Crystal, Space group, System, Method, Remark, Result, experimental value
NbZr3O8, I4/mmm, at 6 GPa, DFT-r2SCAN, -, unit-cell parameter a 5.026 Å; unit-cell parameter c 10.05 Å; mass density 6.470 g cm⁻³; mean NN distance 2.164 Å; minimum first-shell distance around O 2.157 Å; longest O–neighbour distance in the first coordination sphere 2.183 Å, -
Mg2AsI, P3m1, -, DFT-PBEsol, -, unit-cell parameter a 4.117 Å; unit-cell parameter c 7.182 Å; mass density 3.944 g cm⁻³; mean NN distance 2.694 Å; minimum first-shell distance around I 2.834 Å; longest I–neighbour distance in the first coordination sphere 3.073 Å, -
PbO, -, ultrathin sheet, DFT-PBE, doubtful, unit-cell parameter a 4.029 Å, -
ZrGeSi₂O₈, C2/m, -, DFT-r2SCAN, -, unit-cell parameter a 8.772 Å; b-axis lattice constant 5.807 Å; unit-cell parameter c 4.425 Å; mass density 5.130 g cm⁻³; mean NN distance 1.824 Å; lattice parameter β (conventional cell) 91.80 deg, -
Sn₃Si₄Ge₇, R3m, biaxially strained by +1.5% in the (0001) plane, DFT-PBE, -, unit-cell parameter a 4.207 Å; unit-cell parameter c 70.79 Å; mass density 4.485 g cm⁻³; mean NN distance 2.489 Å; minimum first-shell distance around Ge 2.416 Å; longest Ge–neighbour distance in the first coordination sphere 2.688 Å, -
FePtPdNi, Pmmm, +0.75% biaxial strain in the (010) plane, DFT-PBEsol, -, unit-cell parameter a 3.647 Å; b-axis lattice constant 3.754 Å; unit-cell parameter c 3.835 Å; mass density 13.16 g cm⁻³; mean NN distance 2.617 Å; minimum first-shell distance around Fe 2.617 Å, -
α-Si₃N₄, -, biaxially strained by +1.2% in the (0001) plane, DFT-PBE, -, unit-cell parameter a 7.903 Å; unit-cell parameter c 5.625 Å; mass density 3.063 g cm⁻³; mean NN distance 1.747 Å; minimum first-shell distance around Si 1.740 Å; longest Si–neighbour distance in the first coordination sphere 1.767 Å, "unstrained Si3N4 (α, P31c): density 3.18 g/cm³ (x-ray diffraction); unstrained Si3N4 (α, hexagonal, P31c): a = 7.8 Å"
InAlO3, Cm, -2.25% uniaxial strain along [001], DFT-PBE, -, unit-cell parameter a 12.33 Å; b-axis lattice constant 3.132 Å; unit-cell parameter c 6.324 Å; mass density 5.377 g cm⁻³; mean NN distance 1.915 Å; minimum first-shell distance around Al 1.821 Å, -